Computed values

crystal & symmetry & system & method & length of the most stretched Os–Os bond at 12.5% tensile strain [Å] & length of the most stretched Os–Os bond at 13.8% tensile strain [Å] & length of the most stretched Os–Os bond at 15% tensile strain [Å] \\
\hline
Os (osmium) & No. 194 & in tension along [2-1-10], other stresses relaxed & r2SCAN & 3.080 & 3.115 & 3.149 \\